First-principles data

With r²SCAN, we obtain for Lu2O5Ti (C2/c, monoclinic) an elastic constant C44 of 48.5 GPa, an elastic constant C55 of 68.7 GPa, an elastic constant C66 of 73.8 GPa, an elastic constant C15 of 22.9 GPa, an elastic constant C25 of 23.8 GPa and an elastic constant C35 of -18.3 GPa. With r2SCAN+rVV10, we obtain for CuInTeS (Cc) an elastic constant C44 of 35.0 GPa, an elastic constant C55 of 35.9 GPa, an elastic constant C66 of 15.0 GPa, an elastic constant C15 of 1.0 GPa, an elastic constant C25 of -0.6 GPa and an elastic constant C35 of -0.4 GPa. With r2SCAN+rVV10, we obtain for Ba3SrPt (C2/m) an elastic constant C46 of -2.1 GPa. Calculations on PdPt2Sn3Y3 (P-62m, hexagonal) with r²SCAN yield an elastic constant C11 of 188 GPa, an elastic constant C12 of 72.1 GPa, an elastic constant C13 of 85.3 GPa, an elastic constant C33 of 154 GPa and an elastic constant C44 of 64.2 GPa.